A tantalum–gallium defect pair (Ta_Zr–Ga_Zr) in monoclinic zirconium oxide [P2₁/c] (charge +1, spin 1/2, about C1 symmetry, nucleus: Zr with 7 O at 2.04 to 2.30 Å, 2.3 Å from the atom with the most spin) was studied in DD-PBE0 on HSE06 geometries (remark: a lower, rearranged state exists), where its CQ(⁹¹Zr) equals -29.8 MHz and its integrated spin magnetization in the atom's Voronoi volume equals -0.011 electrons.